r2SCAN+rVV10 predicts that Ge(100)-(2×1) with one H on each dimer atom and adsorbed CO₂ (undissociated, 0.78 molecules/nm²) has a shortest non-bonded adsorbate O to surface Ge distance of 3.46 Å and a largest Δd(C-O) on adsorption of 0.002 Å.